Computed values

| Crystal | Space group | System | Method | Remark | log10 of the phosphorus solubility (atoms per host atom) at 100 °C | log10 of the phosphorus solubility (atoms per host atom) at 400 °C | log10 of the phosphorus solubility (atoms per host atom) at 800 °C |
|---|---|---|---|---|---|---|---|
| cobalt aluminide (CoAl) | Pm-3m, no. 221 | P interstitial, in 1 bar PH3 + 1 bar H2, provided no compound precipitates | RPBE on rescaled r2SCAN geometries | not checked against measurements; run without spin, though r2SCAN would give the crystal moments; the small cell strains the interstitial, raising its energy | -70.5 | -38.5 | -23.6 |
| titanium (Ti) | P6_3/mmc, no. 194 | P interstitial, in 1 bar PH3 + 1 bar H2, provided no compound precipitates | PBEsol on rescaled r2SCAN geometries | not checked against measurements; beyond the dilute limit, so only a formal value | 15.5 | 8.8 | 5.9 |
| VSi2 | P6222 | interstitial P, under 1 bar each of PH3 and H2, if no compound forms | PBEsol on rescaled r2SCAN geometries | not checked against measurements | -50.7 | -28.1 | -17.5 |